With LDA, we obtain for orthorhombic Zr2SnPbH6 (space group Amm2) (remark: doubtful: it includes the strain energy of another functional's geometry) an energy of mixing from ZrSnH3 and ZrPbH3 in the Cmcm structure of 2.268 meV/atom.